With HSE06 hybrid DFT, we obtain for the rhombohedral ordered Cd0.8Zn0.2Se(11-20) surface (R3m, rhombohedral) (slab thickness = 8.5 Å) an electron affinity of 3.98 eV.
Calculations on the monoclinic InSbTe4(010) surface (C2/m, monoclinic) (slab thickness = 6.5 Å) with HSE06 hybrid DFT (remark: doubtful: this k-mesh is coarse for a metal) yield an electron affinity of 4.72 eV.
With HSE06 hybrid DFT, we obtain for the monoclinic LaTaN2O(010) surface (P21/m, monoclinic) (slab thickness = 7.8 Å) an electron affinity of 1.41 eV.
With HSE06 hybrid DFT, we obtain for neutral Se on the Pb site (Se_Pb) in a sheet of PbSnSe2 (36-site supercell) (remark: doubtful) an electron affinity of 4.86 eV.